Computed values

dizirconium silicide (Zr$_2$Si) (space group I4/mcm), spin-orbit: if heavy by r²SCAN → resistivity at 300 K of a square wire 8 nm wide in r2SCAN, with any correction for spin-orbit coupling 19.7 μΩ cm
Zn$_2$Y$_3$N$_4$ (space group R$\bar{3}$m), spin-orbit: if heavy by r²SCAN → resistivity at 300 K of a square wire 8 nm wide in r2SCAN, with any correction for spin-orbit coupling 29.4 μΩ cm
GaSrC$_3$ (space group P6/mmm), spin-orbit: if heavy by r²SCAN → resistivity at 300 K of a square wire 8 nm wide in r2SCAN, with any correction for spin-orbit coupling 24.9 μΩ cm
Sc2MgB6 (space group Cmmm) by r²SCAN → resistivity at 300 K of a square wire 8 nm wide in r2SCAN, with any correction for spin-orbit coupling 18.4 μΩ cm, Drude lifetime of the electrons at 300 K in r2SCAN, with any correction for spin-orbit coupling 25.6 fs, phonon-limited resistivity at 77 K by Ziman's formula in r2SCAN, with any correction for spin-orbit coupling 0.25 μΩ cm, plasma energy in r2SCAN, with any correction for spin-orbit coupling 4.47 eV, rise of the phonon-limited resistivity with temperature at 300 K 0.569 % per K, ratio of the highest to the lowest resistivity by direction in r2SCAN, with any correction for spin-orbit coupling 2.57
calcium subnitride (Ca$_2$N) (space group R$\bar{3}$m), spin-orbit: if heavy by r²SCAN → resistivity at 300 K of a square wire 8 nm wide in r2SCAN, with any correction for spin-orbit coupling 26.1 μΩ cm
Al$_4$CoCaAs$_2$ (space group R$\bar{3}$m), spin-orbit: if heavy by r²SCAN → resistivity at 300 K of a square wire 8 nm wide in r2SCAN, with any correction for spin-orbit coupling 39.9 μΩ cm
AlZn$_3$Rh$_4$ (space group Im$\bar{3}$m), spin-orbit: if heavy by r²SCAN → resistivity at 300 K of a square wire 8 nm wide in r2SCAN, with any correction for spin-orbit coupling 16.9 μΩ cm
Nb2N (space group P-3m1), spin-orbit: if heavy by r²SCAN → resistivity at 300 K of a square wire 8 nm wide in r2SCAN, with any correction for spin-orbit coupling 27.1 μΩ cm
Cu$_4$Pd$_4$Ba$_5$ (space group Immm) by r²SCAN → resistivity at 300 K of a square wire 8 nm wide in r2SCAN, with any correction for spin-orbit coupling 34.3 μΩ cm, Drude lifetime of the electrons at 300 K in r2SCAN, with any correction for spin-orbit coupling 22.3 fs, phonon-limited resistivity at 77 K by Ziman's formula in r2SCAN, with any correction for spin-orbit coupling 6.23 μΩ cm, plasma energy in r2SCAN 2.73 eV, rise of the phonon-limited resistivity with temperature at 300 K in r2SCAN, with any correction for spin-orbit coupling 0.343 % per K, ratio of the highest to the lowest resistivity by direction in r2SCAN, with any correction for spin-orbit coupling 2.35
Sc3Zn3O (space group Fd-3m) by r²SCAN → resistivity at 300 K of a square wire 8 nm wide in r2SCAN, with any correction for spin-orbit coupling 146.1 μΩ cm, Drude lifetime of the electrons at 300 K in r2SCAN, with any correction for spin-orbit coupling 16.9 fs, phonon-limited resistivity at 77 K by Ziman's formula in r2SCAN, with any correction for spin-orbit coupling 11.28 μΩ cm, plasma energy in r2SCAN, with any correction for spin-orbit coupling 1.63 eV, rise of the phonon-limited resistivity with temperature at 300 K 0.391 % per K, ratio of the highest to the lowest resistivity by direction in r2SCAN, with any correction for spin-orbit coupling 1.00
Sc$_4$YN$_4$ (space group I4/m), spin-orbit: if heavy by r²SCAN → resistivity at 300 K of a square wire 8 nm wide in r2SCAN, with any correction for spin-orbit coupling 49.1 μΩ cm
BeTiGe (space group P6$_3$/mmc), spin-orbit: if heavy by r²SCAN → resistivity at 300 K of a square wire 8 nm wide in r2SCAN, with any correction for spin-orbit coupling 44.1 μΩ cm
Zr$_3$ScCN$_3$ (space group Pm$\bar{3}$m), spin-orbit: if heavy by r²SCAN → resistivity at 300 K of a square wire 8 nm wide in r2SCAN, with any correction for spin-orbit coupling 24.7 μΩ cm
C54 titanium digermanide by r²SCAN → resistivity at 300 K of a square wire 8 nm wide in r2SCAN, with any correction for spin-orbit coupling 28.3 μΩ cm, Drude lifetime of the electrons at 300 K in r2SCAN, with any correction for spin-orbit coupling 13.8 fs, phonon-limited resistivity at 77 K by Ziman's formula in r2SCAN, with any correction for spin-orbit coupling 1.75 μΩ cm, plasma energy in r2SCAN, with any correction for spin-orbit coupling 5.02 eV, rise of the phonon-limited resistivity with temperature at 300 K in r2SCAN, with any correction for spin-orbit coupling 0.378 % per K, ratio of the highest to the lowest resistivity by direction in r2SCAN, with any correction for spin-orbit coupling 1.20
Zr$_5$C$_3$N$_2$ (space group I4/mmm), spin-orbit: if heavy by r²SCAN → resistivity at 300 K of a square wire 8 nm wide in r2SCAN, with any correction for spin-orbit coupling 30.5 μΩ cm
Al$_4$Sc$_3$Se (space group P4/mmm), spin-orbit: if heavy by r²SCAN → resistivity at 300 K of a square wire 8 nm wide in r2SCAN, with any correction for spin-orbit coupling 40.3 μΩ cm